Calculated properties

We ran revTPSS on the (110) surface of CsKSe (F-43m) (5.7 Å film) and found that its EA is 1.12 eV.